Calculated properties

HSE06 on r²SCAN geometries predicts that an O atom (bonded to 2 In and 1 Ga; 2.74 Å from the defect) at an O vacancy (charge 0; the missing O was bonded to 2 In and 1 Ga; nearest metals In at 1.7 Å, In at 1.8 Å, Ga at 2.2 Å, Ga at 2.9 Å and In at 3.4 Å) in InGaZnO$_4$ in a low-density amorphous state at 5.24 g/cm³ (remark: such values missed their lab check; a learned potential made the glass) has an oxygen-17 quadrupolar coupling C_Q of 3.93 MHz.
r2SCAN gives an O atom (bonded to 3 In and 1 Ga; 3.39 Å from the defect) at interstitial H (charge +1; as a hydroxyl; nearest metals In at 2.6 Å, Ga at 2.6 Å, In at 2.6 Å, Ga at 2.6 Å and In at 2.9 Å) in amorphous In-Ga-Zn oxide (In:Ga:Zn = 2:1:1) (remark: such values missed their lab check; a learned potential made the glass; includes a lasting rearrangement of the glass) an oxygen-17 quadrupolar coupling C_Q of 2.30 MHz and an electric field gradient asymmetry parameter of 0.46.
HSE06 on r²SCAN geometries gives an O atom (bonded to 3 In and 1 Zn; 2.87 Å from the defect) at interstitial H (charge -1; as H on metal; nearest metals In at 1.8 Å, In at 1.9 Å, Zn at 3.1 Å, In at 3.3 Å and Ga at 3.3 Å) in amorphous In-Ga-Zn oxide (In:Ga:Zn = 4:1:1) (remark: such values missed their lab check; a learned potential made the glass; usually not the lowest form at this charge) an oxygen-17 quadrupolar coupling C_Q of -1.72 MHz.
LAK on r²SCAN geometries gives an O atom (bonded to 4 In; 2.26 Å from the defect) at an O vacancy holding two H (charge +2; as one H on metal and a hydroxyl; the missing O was bonded to 4 In; nearest metals In at 2.1 Å, In at 2.2 Å, In at 2.3 Å, In at 2.3 Å and In at 3.4 Å) in amorphous multicomponent oxide with In, Ga and Zn cations in a mole ratio of 10:1:1 (remark: such values missed their lab check; a learned potential made the glass) an oxygen-17 quadrupolar coupling C_Q of 2.62 MHz.
r2SCAN predicts that an O atom (bonded to 3 Ga; 2.71 Å from the defect) at an O vacancy holding one H (charge +1; as H on metal; the missing O was bonded to 3 Ga; nearest metals Ga at 1.7 Å, Ga at 1.9 Å, Ga at 2.0 Å, Zn at 3.5 Å and Zn at 3.5 Å) in amorphous multicomponent oxide with In, Ga and Zn cations in a mole ratio of 1:3:2 (remark: such values missed their lab check; a learned potential made the glass) has an oxygen-17 quadrupolar coupling C_Q of 6.23 MHz and an electric field gradient asymmetry parameter of 0.57.